Calculated properties

Compound & Symmetry & Functional & Remark & Bulk modulus [GPa] \\
\hline
MnFeCo$_4$Ga$_2$ & P4/mmm, No. 123 & MACE-MPA-0 (machine-learned potential) & - & 192 \\
LiCd2GaS4 & I-4 & GGA-PBEsol & - & 53 \\
Zr$_4$Si$_2$CN & P$\bar{3}$m1, No. 164 & GGA-PBEsol & - & 170 \\
In4Bi3Sb & I4mm & HSE & - & 33 \\
Mn$_5$Ni$_7$ & Cmmm, No. 65 & GGA-PBEsol & doubtful & 180 \\
Pd6AuCu & P4/mmm & HSE & - & 166 \\
NiTaMo$_4$ & Cmmm, No. 65 & PET-OMat-S (machine-learned potential) & - & 212 \\
C$_5$H$_4$I$_2$OS$_2$ & C2/c, No. 15 & r2SCAN+D3(BJ) & - & 12 \\